Computed values

We ran PBEsol on r2SCAN geometries on the Fe<sub>N</sub> defect in Nb<sub>4</sub>N<sub>3</sub> [No. 139] (most favorable crystallographically distinct site, rich conditions limited only by the pure elements or spontaneous vacancies, no other intermetallics or compounds included) (remark: not checked against measurements) and found that its solution energy (Nb-rich, Fe from bulk Fe) is 2.86 eV and its solution energy (N-rich, Fe from bulk Fe) is 5.57 eV. We ran r2SCAN-D4//ωB97X-D3(BJ) on the gas-phase ion-pair formation e⁻ + ScEt2(NH2) → ScEt(NH2)⁺ (rearranged) + C2H5⁻ + e⁻ (remark: not checked against measurements) and found that its thermochemical threshold energy at 0 K is 8.53 eV. When the (O<sub>As</sub> + V<sub>Ga</sub>) complex in gallium monoarsenide (charge -2, C3v symmetry, local vibrational mode: the only one, 2-fold degenerate) is calculated with PBEsol at r2SCAN's lattice (remark: the cell may be too small), the harmonic wavenumber (64-site cell, one k-point) is 388 cm-1. When wurtzite ZnO with Be on 25% of the cation sites ((0001) film at +1% biaxial strain, one quasi-random Zn36Be12O48 cell, lowest unconstrained path found for polarization reversal in 48 formula units) is calculated with DFT (PBEsol) (remark: not checked against measurements), the switching barrier is 52.3 meV per formula unit.